Relaxed structures from a DFT study of an ordered monolayer of the carboxylic acid C12H24O2 (R-COOH → RCOO* + ½ H2, R = undecyl) on bare Ir(111)

They can include metastable forms, forms that only their symmetry keeps from distorting, and reference structures, such as a clean host or a free molecule. Many lattices were held, and may come from another functional. Learned potentials proposed many of the starting structures, and made any amorphous part.

A slab (12 C, 23 H, 12 Ir and 2 O atoms), relaxed in rev-vdW-DF2 with the first 6 atoms held:
49
Lattice="-4.0664 -2.3477 0 0 -4.6954 0 0 0 42" pbc="T T F"
Ir -2.711 -3.13 1
Ir 0 -3.13 1
Ir -1.355 -0.783 1
Ir -1.355 -3.913 3.213
Ir -2.711 -1.565 3.213
Ir 0 -1.565 3.213
Ir -2.709 -4.708 5.45
Ir -4.06 -2.351 5.418
Ir -1.344 -2.342 5.449
Ir -2.711 -3.129 7.572
Ir -1.354 -5.47 7.667
Ir -0.005 -3.134 7.667
O -1.197 -5.324 9.767
O -0.052 -3.347 9.768
C -0.532 -4.388 10.33
C -0.218 -4.594 11.793
H -3.366 -2.868 11.793
H -3.296 -5.057 12.079
H -1.01 -5.22 12.235
C -4.036 -5.679 12.609
H -0.898 -2.733 12.661
H -2.622 -1.929 13.934
C -3.545 -6.017 14.015
H -2.524 -4.148 14.4
H -0.218 -4.319 14.521
C -3.26 -4.807 14.9
H -0.115 -1.856 15.012
H -1.829 -1.13 16.162
C -2.739 -5.205 16.281
H -1.676 -3.372 16.724
H -3.482 -5.861 16.774
C -2.429 -4.027 17.202
H -3.339 -3.408 17.318
H -1.011 -5.066 18.465
C -1.933 -4.462 18.58
H -2.678 -5.14 19.038
H -0.887 -2.64 19.104
C -1.656 -3.307 19.539
H -2.569 -2.689 19.639
H -0.286 -4.39 20.815
C -1.205 -3.782 20.921
H -1.969 -4.466 21.336
H -0.17 -1.981 21.52
C -0.947 -2.657 21.921
H -1.86 -2.041 22.018
H -3.683 -6.136 23.234
C -0.532 -3.176 23.298
H -1.321 -3.809 23.737
H -0.334 -2.351 24.002

A slab (12 C, 23 H, 12 Ir and 2 O atoms), relaxed in rev-vdW-DF2 with the first 6 atoms held:
49
Lattice="-4.0664 -2.3477 0 0 -4.6954 0 0 0 42" pbc="T T F"
Ir -2.711 -3.13 1
Ir 0 -3.13 1
Ir -1.355 -0.783 1
Ir -1.355 -3.913 3.213
Ir -2.711 -1.565 3.213
Ir 0 -1.565 3.213
Ir -2.701 -4.707 5.448
Ir -0.003 -4.685 5.45
Ir -1.351 -2.35 5.42
Ir -2.698 -3.126 7.572
Ir -4.059 -5.474 7.671
Ir -1.342 -0.789 7.661
O -0.057 -2.917 9.786
O -1.212 -0.945 9.75
C -0.601 -1.902 10.337
C -0.541 -1.79 11.84
H -2.691 -1.891 11.969
H -0.406 -0.722 12.07
H -3.73 -4.689 12.213
H -1.872 -3.386 12.46
C -1.82 -2.284 12.525
H -1.801 -5.406 13.992
C -1.868 -1.816 13.979
H -4.013 -6.6 14.207
H -0.968 -2.176 14.514
H -3.169 -3.333 14.817
C -3.111 -2.23 14.758
H -3.064 -5.225 16.084
C -3.133 -6.327 16.164
H -1.209 -4.023 16.453
H -2.225 -1.948 16.71
C -0.295 -4.338 16.991
H -0.366 -0.743 17.089
H -0.212 -2.602 18.276
C -0.276 -3.703 18.38
H -2.411 -3.761 18.715
H -3.419 -6.355 18.908
C -1.483 -4.057 19.241
H -1.537 -5.157 19.352
H -1.402 -2.312 20.519
C -1.454 -3.413 20.625
H -3.581 -3.45 20.98
H -0.526 -3.709 21.149
C -2.656 -3.776 21.49
H -2.725 -4.877 21.564
C -2.597 -3.173 22.893
H -2.553 -2.072 22.854
H -1.703 -3.52 23.436
H -3.481 -3.451 23.49

A slab (12 C, 23 H, 12 Ir and 2 O atoms), relaxed in rev-vdW-DF2 with the first 6 atoms held:
49
Lattice="-4.0664 -2.3477 0 0 -4.6954 0 0 0 42" pbc="T T F"
Ir -2.711 -3.13 1
Ir 0 -3.13 1
Ir -1.355 -0.783 1
Ir -1.355 -3.913 3.213
Ir -2.711 -1.565 3.213
Ir 0 -1.565 3.213
Ir -2.716 -4.688 5.449
Ir -4.065 -2.353 5.418
Ir -1.346 -2.362 5.452
Ir -1.348 -0.78 7.573
Ir -4.053 -5.481 7.675
Ir -2.703 -3.125 7.659
O -2.833 -2.981 9.749
O -3.991 -5.707 9.788
C -3.491 -2.051 10.331
C -3.751 -2.29 11.801
H -0.605 -0.56 11.825
H -2.944 -2.938 12.179
H -0.647 -2.76 12.274
C -3.93 -5.763 12.693
H -2.996 -5.17 12.7
H -1.155 -4.442 14.087
C -0.217 -3.852 14.115
H -3.506 -2.204 14.48
H -1.173 -2.031 14.815
C -0.372 -2.726 15.136
H -3.508 -4.473 15.169
H -1.612 -3.86 16.497
C -0.677 -3.266 16.532
H -3.949 -6.331 16.819
H -1.632 -1.513 17.382
H -3.95 -3.928 17.636
C -0.8 -2.203 17.623
H -1.935 -3.435 18.995
C -1.017 -2.814 19.007
H -0.187 -3.516 19.222
H -1.949 -5.793 19.952
C -1.109 -1.795 20.142
H -0.194 -1.17 20.148
H -2.198 -3.077 21.507
C -1.284 -2.449 21.512
H -0.443 -3.149 21.689
H -2.213 -5.462 22.506
C -1.361 -1.453 22.669
H -0.456 -0.817 22.659
C -1.497 -2.133 24.032
H -2.418 -2.739 24.083
H -0.646 -2.809 24.223
H -1.534 -1.399 24.852

A slab (24 C, 46 H, 28 Ir and 4 O atoms), relaxed in rev-vdW-DF2 with the first 14 atoms held:
102
Lattice="-9.4882 -2.3477 0 0 -4.6954 0 0 0 42" pbc="T T F"
Ir -6.777 -5.478 1
Ir -4.066 -5.478 1
Ir -8.133 -3.13 1
Ir -5.422 -3.13 1
Ir -2.711 -3.13 1
Ir 0 -3.13 1
Ir -1.355 -0.783 1
Ir -8.133 -6.261 3.213
Ir -6.777 -3.913 3.213
Ir -4.066 -3.913 3.213
Ir -1.355 -3.913 3.213
Ir -5.422 -1.565 3.213
Ir -2.711 -1.565 3.213
Ir 0 -1.565 3.213
Ir -8.133 -4.695 5.388
Ir -5.414 -4.7 5.428
Ir -6.758 -2.359 5.421
Ir -1.364 -2.351 5.429
Ir -0.019 -0.011 5.42
Ir -2.714 -4.689 5.49
Ir -4.064 -2.342 5.489
Ir -9.441 -5.486 7.581
Ir -6.826 -5.487 7.579
Ir -8.134 -3.141 7.594
Ir -4.096 -5.455 7.661
Ir -5.458 -3.132 7.665
Ir -2.684 -3.105 7.659
Ir -1.321 -0.779 7.66
O -2.483 -2.97 9.742
O -4.317 -5.349 9.755
O -5.514 -3.405 9.76
O -1.277 -1.032 9.757
C -5.103 -4.496 10.292
C -1.721 -2.101 10.294
H -6.651 -5.432 11.271
H -0.736 -3.445 11.52
C -5.752 -4.87 11.605
H -9.003 -3.492 11.599
C -1.227 -2.465 11.673
H -4.452 -1.849 12.015
H -6.119 -3.949 12.085
H -2.102 -2.671 12.313
C -0.256 -1.495 12.341
C -4.935 -5.723 12.573
H -3.106 -4.572 12.665
H -0.798 -0.599 12.692
H -8.431 -5.362 13.135
H -5.636 -1.497 13.289
C -3.903 -4.908 13.355
C -9.03 -4.512 13.517
H -7.403 -3.086 13.649
H -4.389 -3.988 13.738
H -0.293 -2.61 14.199
H -2.733 -1.851 14.176
C -8.128 -3.581 14.325
C -3.29 -0.966 14.537
H -1.572 -4.365 14.755
H -8.734 -2.766 14.766
H -6.773 -5.132 14.988
H -4.106 -1.364 15.173
C -2.368 -4.794 15.394
C -7.376 -4.318 15.434
H -5.711 -2.949 15.631
H -2.941 -3.931 15.786
H -8.112 -4.818 16.096
H -1.132 -1.701 16.164
C -6.471 -3.426 16.282
C -1.724 -0.851 16.558
H -7.065 -2.597 16.713
H -0.056 -4.188 16.797
H -5.175 -5.016 16.98
H -2.517 -1.302 17.187
C -0.83 -4.666 17.431
C -5.77 -4.187 17.409
H -4.077 -2.862 17.638
H -1.43 -3.837 17.853
H -6.536 -4.666 18.051
H -9.038 -3.914 18.138
C -4.867 -3.308 18.274
C -0.147 -0.737 18.565
H -5.454 -2.456 18.669
H -7.97 -6.42 18.812
H -3.647 -4.925 19.041
H -0.92 -1.216 19.197
C -4.216 -4.06 19.435
C -8.738 -2.215 19.444
H -2.506 -2.757 19.634
H -9.335 -6.09 19.887
H -5.007 -4.486 20.083
H -7.469 -3.832 20.111
C -3.29 -3.19 20.285
C -8.045 -3.001 20.558
H -3.86 -2.331 20.684
H -6.335 -1.67 20.805
H -2.04 -4.803 21.063
H -8.814 -3.476 21.197
C -2.637 -3.954 21.436
C -7.123 -2.139 21.42
H -7.683 -6.024 21.914
H -1.969 -3.307 22.026
H -3.399 -4.361 22.122
H -6.625 -2.732 22.204

A slab (24 C, 46 H, 28 Ir and 4 O atoms), relaxed in rev-vdW-DF2 with the first 14 atoms held:
102
Lattice="-5.4218 -4.6954 0 1.3555 -7.0432 0 0 0 42" pbc="T T F"
Ir -4.066 -10.174 1
Ir -2.711 -7.826 1
Ir 0 -7.826 1
Ir -4.066 -5.478 1
Ir -1.355 -5.478 1
Ir -2.711 -3.13 1
Ir 0 -3.13 1
Ir -4.066 -8.608 3.213
Ir -1.355 -8.608 3.213
Ir -2.711 -6.261 3.213
Ir 0 -6.261 3.213
Ir -4.066 -3.913 3.213
Ir -1.355 -3.913 3.213
Ir 0 -1.565 3.213
Ir -4.068 -7.062 5.448
Ir -1.358 -7.047 5.419
Ir -5.415 -4.694 5.392
Ir -2.702 -4.691 5.445
Ir -1.35 -2.354 5.431
Ir -2.693 -9.393 5.461
Ir -0.009 -4.696 5.456
Ir -4.058 -10.204 7.606
Ir -2.72 -7.834 7.642
Ir 0.033 -7.812 7.577
Ir -4.101 -5.462 7.593
Ir -1.361 -5.509 7.638
Ir -2.706 -3.129 7.703
Ir -0.004 -3.13 7.666
O -2.626 -7.708 9.721
O -1.463 -5.745 9.711
O -2.412 -3.085 9.844
O -0.134 -3.12 9.764
C -1.97 -6.771 10.28
C -1.253 -3.123 10.381
H 0.392 -7.451 11.418
H 0.121 -5.724 11.55
C -1.679 -6.897 11.745
C -1.179 -3.178 11.907
H -4.505 -8.383 12.037
C -0.182 -6.692 11.982
H -2.026 -7.882 12.089
H -4.828 -6.666 12.158
H -1.573 -4.168 12.198
H -2.259 -6.133 12.294
H -1.905 -2.449 12.307
C 0.225 -2.957 12.491
H -4.5 -4.8 13.187
H -3.543 -10.131 13.283
C 0.169 -6.74 13.457
C -3.787 -11.117 13.721
H -0.084 -7.73 13.879
H -0.467 -6.02 14.007
C 0.301 -3.044 14.027
H -3.002 -8.174 14.119
H -3.388 -6.459 14.205
H -0.026 -4.046 14.361
H -0.415 -2.335 14.483
C -3.711 -7.453 14.566
H -2.697 -4.479 15.022
H -3.102 -2.765 15.096
C -3.461 -11.123 15.206
C -3.364 -3.752 15.525
H -5.073 -5.067 15.633
H -4.122 -10.402 15.725
H -1.417 -7.891 16.047
C -3.543 -7.488 16.092
H -1.819 -6.181 16.12
H -3.836 -8.48 16.48
C -2.106 -7.169 16.526
H -4.239 -6.769 16.563
H -0.976 -4.162 16.913
C -3.095 -3.753 17.025
H -1.374 -2.448 16.979
H -3.374 -4.739 17.442
C -1.653 -3.434 17.399
H -2.417 -10.07 17.514
H 0.272 -7.576 17.878
H -0.126 -5.865 17.95
C -1.849 -7.172 18.038
C -0.39 -6.847 18.384
H -2.118 -8.158 18.463
H -2.517 -6.443 18.535
H 0.704 -3.835 18.799
C -1.414 -3.436 18.907
H 0.299 -2.126 18.867
H -1.693 -4.423 19.321
C 0.028 -3.11 19.288
H -2.097 -2.71 19.387
H -3.771 -10.226 19.72
H -4.73 -4.895 19.657
C -0.067 -6.835 19.88
C -4.02 -11.203 20.172
H -0.32 -7.815 20.324
H -0.717 -6.101 20.394
C 0.269 -3.113 20.795
H -4.106 -7.567 21.045
H 0.039 -4.098 21.229
H -0.376 -2.377 21.3
C -3.668 -11.176 21.66
H -3.96 -3.887 21.813
H -5.211 -5.106 22.136
H -4.263 -10.424 22.202

A slab (24 C, 46 H, 28 Ir and 4 O atoms), relaxed in rev-vdW-DF2 with the first 14 atoms held:
102
Lattice="-9.4882 -2.3477 0 0 -4.6954 0 0 0 42" pbc="T T F"
Ir -6.777 -5.478 1
Ir -4.066 -5.478 1
Ir -8.133 -3.13 1
Ir -5.422 -3.13 1
Ir -2.711 -3.13 1
Ir 0 -3.13 1
Ir -1.355 -0.783 1
Ir -8.133 -6.261 3.213
Ir -6.777 -3.913 3.213
Ir -4.066 -3.913 3.213
Ir -1.355 -3.913 3.213
Ir -5.422 -1.565 3.213
Ir -2.711 -1.565 3.213
Ir 0 -1.565 3.213
Ir -8.135 -4.698 5.418
Ir -5.422 -4.705 5.447
Ir -2.713 -4.703 5.437
Ir -0.007 -4.694 5.414
Ir -6.772 -2.343 5.412
Ir -1.358 -2.366 5.466
Ir -4.054 -2.342 5.455
Ir -8.135 -3.141 7.57
Ir -5.453 -3.124 7.58
Ir -1.329 -0.795 7.593
Ir -9.486 -5.487 7.673
Ir -6.789 -5.483 7.65
Ir -4.073 -5.471 7.664
Ir -2.709 -3.14 7.678
O -6.961 -5.613 9.74
O -9.245 -5.668 9.782
O -4.013 -5.273 9.756
O -2.852 -3.309 9.782
C -8.09 -5.814 10.306
C -3.453 -4.288 10.343
H -0.11 -0.736 11.457
C -8.012 -6.33 11.723
H -7.137 -2.309 11.754
C -3.468 -4.308 11.859
H -4.935 -5.878 11.969
H -2.593 -4.917 12.155
H -3.282 -3.282 12.221
C -9.265 -2.349 12.215
H -5.6 -4.27 12.254
H -0.597 -3.965 12.318
H -7.757 -5.485 12.386
C -4.73 -4.918 12.473
H -8.224 -3.823 13.402
H -1.26 -1.978 13.416
C -9.003 -3.049 13.546
C -4.593 -5.142 13.982
H -5.945 -2.127 14.025
C -0.756 -1.335 14.165
H -3.673 -1.032 14.171
H -8.567 -2.333 14.266
H -1.478 -0.536 14.421
H -6.7 -5.29 14.485
H -4.449 -4.173 14.502
C -5.776 -5.89 14.599
H -9.275 -5.348 15.139
H -2.314 -3.253 15.394
C -0.446 -2.155 15.414
H -6.847 -3.305 16.033
H -9.351 -3.887 16.123
C -1.692 -2.686 16.116
C -5.584 -1.552 16.074
H -4.637 -2.113 16.191
H -2.313 -1.83 16.445
H -7.683 -6.526 16.54
C -6.731 -2.388 16.645
H -5.467 -5.321 16.67
H -0.8 -4.455 16.983
C -1.378 -3.573 17.32
H -3.299 -4.564 17.361
H -7.763 -4.563 18.029
H -0.715 -3.024 18.016
C -2.628 -4.034 18.066
C -6.538 -2.782 18.109
H -5.577 -3.321 18.22
H -3.192 -3.145 18.409
H -8.63 -3.113 18.552
C -7.669 -3.654 18.656
H -6.448 -1.869 18.729
H -1.783 -1.138 18.926
C -2.337 -4.937 19.265
H -4.266 -1.21 19.299
H -8.738 -5.817 20.03
C -3.603 -5.37 20.004
H -1.661 -4.411 19.967
C -7.477 -4.065 20.116
H -6.527 -4.625 20.218
H -4.161 -4.468 20.32
H -0.084 -2.004 20.559
C -8.625 -4.915 20.661
H -7.363 -3.158 20.741
H -2.774 -2.466 20.941
C -3.327 -1.554 21.223
H -4.261 -1.868 21.717
H -2.718 -1.017 21.97
C -8.429 -5.327 22.119
H -7.498 -5.905 22.247
H -9.261 -5.949 22.483
H -8.36 -4.443 22.775

A slab (12 C, 23 H, 16 Ir and 2 O atoms), relaxed in rev-vdW-DF2 with the first 8 atoms held:
53
Lattice="-5.4218 0 0 0 -4.6954 0 0 0 42" pbc="T T F"
Ir -2.711 -3.13 1
Ir 0 -3.13 1
Ir -4.066 -0.783 1
Ir -1.355 -0.783 1
Ir -4.066 -3.913 3.213
Ir -1.355 -3.913 3.213
Ir -2.711 -1.565 3.213
Ir 0 -1.565 3.213
Ir -4.075 -2.35 5.42
Ir -1.353 -2.345 5.433
Ir -2.699 -0.006 5.428
Ir -0.007 -4.685 5.457
Ir -2.734 -3.14 7.584
Ir -4.039 -0.776 7.588
Ir -5.415 -3.117 7.66
Ir -1.358 -0.787 7.664
O -0.092 -2.939 9.761
O -1.332 -1.018 9.768
C -0.779 -2.024 10.333
H -2.16 -4.011 11.329
H -3.173 -2.597 11.641
C -1.036 -2.218 11.805
C -2.267 -3.13 11.988
H -0.15 -2.7 12.246
H -1.189 -1.243 12.293
H -3.515 -0.702 12.989
H -4.545 -4.024 13.384
C -2.424 -3.581 13.44
C -3.602 -4.528 13.668
H -1.492 -4.086 13.759
H -2.524 -2.7 14.103
H -4.852 -2.104 14.699
H -0.408 -0.7 15.131
C -3.703 -0.313 15.116
C -4.894 -1.234 15.382
H -2.767 -0.837 15.391
H -3.761 -4.133 15.791
H -0.744 -3.482 16.422
C -4.964 -1.725 16.828
H -1.676 -2.056 16.883
C -0.75 -2.617 17.114
H -4.036 -2.276 17.069
H -4.981 -0.855 17.512
H -2.069 -0.136 18.15
H -2.955 -3.378 18.617
C -0.815 -3.116 18.557
C -2.05 -3.97 18.845
H -5.324 -3.7 18.79
H -0.803 -2.25 19.245
C -2.122 -4.464 20.289
H -3.011 -0.397 20.458
H -1.234 -0.368 20.551
H -2.169 -3.619 20.994

A slab (12 C, 23 H, 16 Ir and 2 O atoms), relaxed in rev-vdW-DF2 with the first 8 atoms held:
53
Lattice="2.7109 4.6954 0 -2.7109 4.6954 0 0 0 42" pbc="T T F"
Ir 0 1.565 1
Ir -1.355 3.913 1
Ir 1.355 3.913 1
Ir 0 6.261 1
Ir 0 3.13 3.213
Ir -1.355 5.478 3.213
Ir 1.356 5.478 3.213
Ir 0 7.826 3.213
Ir -0.001 0.007 5.427
Ir 0.002 4.701 5.425
Ir -1.355 7.041 5.434
Ir 1.357 7.032 5.45
Ir -1.355 3.893 7.588
Ir 1.355 3.922 7.596
Ir 0.007 1.558 7.676
Ir -0.009 6.254 7.664
O 0.221 1.468 9.782
O -0.206 6.17 9.757
C -1.34 6.029 10.329
H 0.639 4.721 11.58
H -1.948 4.656 11.785
C -1.331 5.575 11.772
C 0.059 5.281 12.336
H 0.824 1.616 12.382
H 0.611 6.227 12.494
H -0.558 3.53 13.437
H 1.985 3.657 13.401
C -0.005 4.472 13.632
C 1.375 4.132 14.194
H -0.595 5.014 14.396
H 1.905 5.069 14.463
H 0.811 2.264 15.124
H 0.628 7.141 15.181
C 1.324 3.205 15.408
C -0.009 7.57 15.98
H 0.696 3.661 16.198
H 0.491 8.509 16.292
H -0.535 5.655 16.838
H 1.981 5.909 16.956
C -0.058 6.602 17.162
C 1.317 6.298 17.754
H -0.717 7.015 17.949
H -0.928 2.548 18.098
H 0.821 4.355 18.575
H -2.094 4.634 18.656
C 1.29 5.301 18.914
C -0.029 0.308 19.474
H 0.642 5.688 19.723
H 0.431 1.254 19.818
H -0.5 7.737 20.3
C -0.039 8.687 20.618
H -1.729 3.766 20.97
H 2.095 4.367 21.479

A slab (12 C, 23 H, 16 Ir and 2 O atoms), relaxed in rev-vdW-DF2 with the first 8 atoms held:
53
Lattice="-5.4218 0 0 0 -4.6954 0 0 0 42" pbc="T T F"
Ir -2.711 -3.13 1
Ir 0 -3.13 1
Ir -4.066 -0.783 1
Ir -1.355 -0.783 1
Ir -4.066 -3.913 3.213
Ir -1.355 -3.913 3.213
Ir -2.711 -1.565 3.213
Ir 0 -1.565 3.213
Ir -4.06 -2.35 5.422
Ir -1.361 -2.343 5.436
Ir -0.014 -0.003 5.427
Ir -2.707 -4.684 5.456
Ir -5.403 -3.137 7.589
Ir -4.1 -0.773 7.585
Ir -2.719 -3.116 7.661
Ir -1.355 -0.785 7.662
O -2.695 -2.885 9.767
O -1.48 -0.948 9.761
C -2.157 -1.872 10.333
H -3.544 -4.58 11.332
H -4.557 -1.301 11.636
C -2.42 -1.679 11.803
C -3.653 -0.768 11.987
H -2.574 -2.656 12.288
H -1.536 -1.198 12.25
H -4.888 -3.19 13
H -0.51 -4.557 13.38
C -3.813 -0.325 13.441
C -4.986 -4.064 13.672
H -2.879 -4.523 13.768
H -3.922 -1.209 14.099
H -0.784 -1.779 14.725
C -5.087 -3.593 15.124
H -1.79 -3.171 15.131
H -4.146 -3.083 15.406
C -0.845 -2.658 15.395
H -5.158 -4.474 15.791
H -2.066 -0.388 16.459
C -0.917 -2.184 16.848
H -3.042 -1.796 16.883
H -5.398 -1.662 17.106
C -2.104 -1.265 17.136
H -0.964 -3.064 17.519
H -3.408 -3.746 18.196
C -2.177 -0.787 18.587
H -4.315 -0.503 18.623
H -1.261 -0.218 18.839
C -3.407 -4.62 18.875
H -2.182 -1.664 19.262
C -3.496 -4.152 20.327
H -4.383 -3.521 20.496
H -2.607 -3.565 20.613
H -3.559 -0.315 21.016
